{"formula": "ordered Mg0.5Cd0.5SnO3", "sg": "R3, #146", "xc": "MACE-MPA-0 (machine-learned potential)", "aggregate shear-wave velocity V_S [km s⁻¹]": 3.009, "θ_D from elastic constants [K]": 431.8}
{"formula": "AlGa2F9", "sg": "P-3m1", "xc": "SevenNet-0 (machine-learned potential)", "θ_D from elastic constants [K]": 570.4}
{"formula": "ZrPtP2F2", "sg": "Pm, #6", "xc": "PBE+D3(BJ)", "atomic volume [Å^3/atom]": 18.0}
{"formula": "GeSc2SeTe3(100) surface", "sg": "Imm2, #44", "case": "14.5-Å-thick slab", "xc": "SevenNet-l3i5 (machine-learned potential)", "surface energy per unit area [J/m^2]": 0.15}
{"formula": "In", "case": "(111) slab, t ≈ 10 Å, outermost In atoms replaced with Sr", "xc": "PBE+SOC", "remark": "doubtful", "DOS near E_F (about ±0.2 eV) [states/eV per atom]": 0.807}
{"formula": "NaFeO2", "sg": "P4_12_12, #92", "case": "Mn_Fe, substitution level 1/8", "xc": "DFT-PBEsol", "net μ_spin per cell [μ_B]": 1, "max. atomic spin moment m_s [μ_B]": 3.452}
{"formula": "Ga2AlN2P", "sg": "Cm, #8", "case": "Si_Ga (site 2 of 4), substitution level 1/8", "xc": "DFT-PBE", "substitutional energy [eV]": 0.33}
{"formula": "Si2CGe", "sg": "P-4m2", "xc": "DFT (LDA)", "DOS near E_F (about ±0.4 eV) [states/eV per atom]": 0.182}
{"formula": "SnGe3S2Te2", "sg": "Pm", "xc": "DFT-PBEsol", "reciprocal of the direction-averaged inverse hole effective mass [mₑ]": 0.325}
{"formula": "InGa2N3", "sg": "P6_3mc, #186", "case": "Ti_In, substitution level 1/6", "xc": "DFT-PBE", "remark": "doubtful: it includes the strain energy of another functional's geometry", "substitutional energy [eV]": -2.99}
{"formula": "ordered In0.5Ga0.5P(100) surface", "sg": "Pmn2_1, #31", "case": "4.0-Å-thick slab", "measured": "In0.5Ga0.5P (phase not stated): band gap = 1.83 eV (p-type layer in tandem cell)", "xc": "PBEsol+D3(BJ)", "theoretical band-gap energy [eV]": 1.84}
{"formula": "Nb3Al8", "sg": "C2/m, #12", "case": "Ge_Al (site 2 of 4), substitution level 1/24", "xc": "DFT-r2SCAN", "DOS near E_F (about ±0.4 eV) [states/eV per atom]": 0.393}